Calculations on MgO [No. 225] (in tension along [111], other stresses relaxed) with r2SCAN yield a volume change (at 1% tensile strain) of 0.7 %, a volume change (at 2.5% tensile strain) of 1.9 %, a volume change (at 5% tensile strain) of 3.9 %, a volume change (at 7.5% tensile strain) of 6.0 %, a volume change (at 10% tensile strain) of 8.3 % and a volume change (at 12.5% tensile strain) of 10.7 %.
Calculations on the gas-phase reaction PH2I → PH + HI with PBE0-D3(BJ) (remark: not checked against measurements) yield a reaction enthalpy at 298 K of 242.0 kJ/mol and a reaction entropy at 298 K and 1 bar of 127 J/(mol K).
Calculations on oxygen vacancy (V_O) in amorphous indium gallium oxide with In:Ga = 1:5 (180-atom sample no. 3, Fermi level at the conduction band minimum, against ½O2) with HSE06 (remark: a learned potential made the glass; not checked against measurements; corrected for the glass's own relaxation) yield a lowest formation energy plus long-range migration barrier (charge +2) of 4.42 eV.
Calculations on the gas-phase dissociative electron attachment e⁻ + TaCl4(NHtBu) → TaCl4 + NHtBu⁻ with PBE0-D3(BJ)//ωB97X-D3(BJ) (remark: not checked against measurements) yield a thermochemical threshold energy at 0 K of 2.79 eV.
Calculations on the reaction HfCp(NMe2)3 → C11H22HfN3* + H* (by C-H scission; HfCp(NMe2)3 = (cyclopentadienyl)tris(dimethylamido)hafnium) at a full inhibitor layer of benzaldehyde (bound by benzaldehyde → C7H5O* + ½ H2; 2.5 per nm²), less one molecule per cell, on clean (0001) facet of Ru (1.57 nm² cell) with r2SCAN+rVV10 (remark: not checked against measurements; an unconfirmed saddle) yield a transition-state energy (relative to the separated reactants) of -0.51 eV, an activation barrier (from the adsorbed state) of 0.69 eV and a shift of the transition-state energy by the inhibitor (inhibited less uninhibited surface, each at its best site) of 2.55 eV.
With ωB97X-D3(BJ), we obtain for gaseous W(CO)2(N2) (name: dicarbonyl(dinitrogen)tungsten) a Hirshfeld charge on the W atom of 0.41 e, a Hirshfeld charge on each carbonyl ligand of -0.18 e and a Hirshfeld charge on the dinitrogen ligand of -0.05 e.
With r2SCAN+rVV10, we obtain for an isolated slab of 8 cation layers cleaved from bulk Fm-3m fluorite CeO2 parallel to (110) (with 4 H2O taken up on each face per 42 Å² cell) (remark: not checked against measurements) a mean bond length in cation layer 1 (counted from the surface, mean of both faces) of 2.342 Å, a mean bond length in cation layer 2 (counted from the surface, mean of both faces) of 2.339 Å, a mean bond length in cation layer 3 (counted from the surface, mean of both faces) of 2.353 Å and a mean bond length in cation layer 4 (counted from the surface, mean of both faces) of 2.348 Å.
Calculations on regular In-O bond near the a-Al2O3/a-InGaZnO4 interface (3.3 Å into the amorphous InGaZnO4 from interface 2, total charge 0, reaction: In-O + HF → In-F + H-O) with r2SCAN+rVV10 + transition-state theory with a kT/h prefactor (remark: one path at one site in one model; more than one step, with one saddle converged; not checked against measurements) yield a log10 of the zero-point-corrected reverse rate per second (at 125 °C) of 3.6 and a log10 of the zero-point-corrected reverse rate per second (at 400 °C) of 7.6.
Calculations on an excess fluorine atom in a-TiN (in one cell, at the highest saddle of the easiest endless path, with nearby atoms Ti 2.03, Ti 2.03, Ti 2.09, N 2.23 Å away) with r2SCAN (remark: a learned potential made the glass; no mode is imaginary here, as the unstable one also moves the host) yield a vibrational frequency of F in the fixed host (lowest of three modes) of 137 cm⁻¹, a vibrational frequency of F in the fixed host (middle of three modes) of 434 cm⁻¹ and a vibrational frequency of F in the fixed host (highest of three modes) of 523 cm⁻¹.
With rev-vdW-DF2, we obtain for 3R-ZrCl2 [R3m] (remark: not checked against measurements) a harmonic free energy of formation at 200 °C (from solid Zr and Cl2 gas at 1 bar) of -1.566 eV/atom, a harmonic free energy of formation at 300 °C (from solid Zr and Cl2 gas at 1 bar) of -1.506 eV/atom and a harmonic free energy of formation at 400 °C (from solid Zr and Cl2 gas at 1 bar) of -1.446 eV/atom.
Calculations on a Zn atom occupying an In lattice site in InP with HSE06 (remark: not checked against measurements) yield a highest stable charge of 0.00 e and a lowest stable charge of -1 e.
With r2SCAN ΔSCF on r2SCAN+rVV10 geometries, we obtain for an F atom (bonded to C, and to Hf of the surface) of intact adsorbed CF4 on clean monoclinic HfO2(-111) surface (coverage 0.76 per nm²) (remark: its lab check passed, but had no case like this) a core-level F 1s binding energy (from the vacuum level of the adsorbate-free surface, calibrated to one measured line) of 694.86 eV.
With r2SCAN on HSE06 geometries, we obtain for a complex of a P atom occupying a Si lattice site and a Si vacancy in 4H-SiC (4H polytype, charge -1, spin 1, on the hexagonal site of Si and the quasi-cubic site of Si, about Cs symmetry, nucleus: Si with 4 C at 1.83 to 1.92 Å, 1.83 Å from the atom with the most spin, mean of 2 alike) a net spin on the atom (in its Voronoi cell) of 0.014 electrons.
Calculations on a surface O atom (bonded to H and 3 Cu; 0.1 Å below the adsorbate-free surface's top heavy atom) beside reacted HCl (split into Cl (on Cu) and H (on O)) on clean Cu2O(111) (coverage 0.81 per nm²) with HSE06 ΔSCF on r2SCAN+rVV10 geometries (remark: its lab check passed, but had no case like this; another termination may be more stable; the surface is metastable, as it has a lower form; includes a rearrangement of the slab; other products may be lower) yield a core-level O 1s binding energy (from the vacuum level of the adsorbate-free surface, calibrated to one measured line) of 537.92 eV and a core-level O 1s binding-energy shift (relative to the substrate's own line) of 2.25 eV.
Calculations on the reaction C2H3O2* + H2 → AcOH + H* at a full inhibitor layer of acetic acid (bound by AcOH + OH* → C2H3O2* + H2O; 3.4 per nm²) on amorphous SiO2 surface with an OH density of 4.1 nm⁻² (1.45 nm² cell) with r2SCAN+rVV10 (remark: one patch of a glass that a learned potential made; the slab has a lower form) yield a H-O distance at the transition state (a bond that the reaction forms) of 1.13 Å, a H-Si distance at the transition state (a bond that the reaction forms) of 1.66 Å, a H-H distance at the transition state (a bond that the reaction breaks) of 1.08 Å, a O-Si distance at the transition state (a bond that the reaction breaks) of 1.81 Å, a lower bound on the transition state's imaginary frequency of 398 cm-1 and a zero-point correction to the transition-state energy (relative to the separated reactants) of 0.16 eV.
Calculations on bulk cubic (Fm-3m) ZrO2 with r2SCAN+rVV10 (remark: not checked against measurements) yield a volume per cation of 32.77 Å³ and an energy relative to the bulk monoclinic (P21/c) phase of 138.1 meV per cation.
With PBE0-D3(BJ)//ωB97X-D3(BJ), we obtain for the gas-phase dissociative electron attachment e⁻ + GaCl3(PMe3) → GaCl2(PMe3) + Cl⁻ (remark: not checked against measurements) a thermochemical threshold energy at 0 K of 0.91 eV.
With r2SCAN, we obtain for a N atom occupying an O lattice site in InGaZnO4 [No. 10] (with its cations ordered, on the O site with 3 In + 1 Zn neighbours at a mean 2.12 Å, net spin 0 μB at charge +5 and 1 μB at charge +4) (remark: it has rearranged away from the named sites; an unsure charge correction; one charge would lose its carrier to a band; this method missed its lab check) a transition level above valence band (+5/+4) of -0.73 eV and a transition level below conduction band (+5/+4) of 2.52 eV.
Calculations on the Langmuir–Hinshelwood step acac(a) + N2H4(a) → Hacac(a) + NH2NH(a) over Rh(211) (Hacac: acetylacetone (enol), acac: acetylacetonate) with harmonic transition-state theory on rev-vdW-DF2 (remark: this method missed its lab check on barriers; a lower minimum lies just before the saddle) yield a log10 of the forward rate constant in s⁻¹ (200 °C, per site at unit coverages) of 7.8, a log10 of the forward rate constant in s⁻¹ (300 °C, per site at unit coverages) of 8.4 and a log10 of the forward rate constant in s⁻¹ (400 °C, per site at unit coverages) of 8.8.
With optB88-vdW//rev-vdW-DF2, we obtain for B–I bond cleavage in adsorbed BI on Mo(110), leaving B* and I* (remark: the same calculation in rev-vdW-DF2 missed its lab check; no saddle was found on the path) an energy of the proposed path's top above the adsorbed reactant of 0.00 eV.
With ωB97M-V/SMD//B3LYP-D4, we obtain for H3O⁺-assisted Si–N bond scission by HF in water at a corner SiF-NH unit of the silicon nitride cage cluster Si4(NH)6 with its remaining corners capped by H (3 further explicit waters, etchant at 1 mol/L, its parts already together, associative path) (remark: this method missed its lab check) a Gibbs energy of the reactant complex relative to the separated reactants (25 °C) of -16.7 kJ/mol, a Gibbs energy of the first transition state relative to the separated reactants (Si-F forms and 2 H transfers, 25 °C) of -4.9 kJ/mol, a Gibbs energy of the intermediate relative to the separated reactants (adduct, 25 °C) of -87.3 kJ/mol and a Gibbs energy of the product complex relative to the separated reactants (25 °C) of -166.6 kJ/mol.
Calculations on Ni on Ga's site in zinc-blende GaAs [F-43m] (net spin 2 μB at charge -1 and 1 μB at charge -2) with HSE06 + one-dimensional multiphonon theory (remark: other routes probably dominate; such values missed their lab check badly, and real capture can be far faster) yield a direct multiphonon capture cross-section at 300 K (electron capture at charge -1) of 5.6e-20 cm², a direct multiphonon capture cross-section at 150 K (electron capture at charge -1) of 5.8e-20 cm², a direct multiphonon capture cross-section at 450 K (electron capture at charge -1) of 5e-20 cm², a direct multiphonon capture coefficient at 300 K (electron capture at charge -1) of 2.7e-12 cm³/s and an activation energy of the capture cross-section near 300 K (electron capture at charge -1) of -0.01 eV.
Calculations on the loss of one F atom from adsorbed CH3F to the Al/Rh-terminated RhAl(110) surface, leaving CH3* and F* with rev-vdW-DF2 (remark: this method missed its lab check) yield an activation barrier from the adsorbed reactant of 0.80 eV and an energy of the transition state relative to the gas-phase reactant of 0.54 eV.
Calculations on the helium–thallium neutral-atom pair in isolation (lowest electronic state found, the interaction energy over the bare nuclei's repulsion) with scalar-relativistic r2SCAN (remark: not checked against measurements; lacks spin-orbit coupling, which matters here) yield a screening function (1.2 Å apart) of 0.00631, a screening function (1.3 Å apart) of 0.00466, a screening function (1.4 Å apart) of 0.00346, a screening function (1.5 Å apart) of 0.00258, a screening function (1.6 Å apart) of 0.00193 and a screening function (1.8 Å apart) of 0.00107.